formula, functional, shortest bond from adsorbate C to surface Mo [Å], longest C-C bond length within the adsorbate [Å], C-H bond length within the adsorbate [Å]
c-CCCCHCHCH/Mo(321), rev-vdW-DF2, 2.12, 1.47, 1.09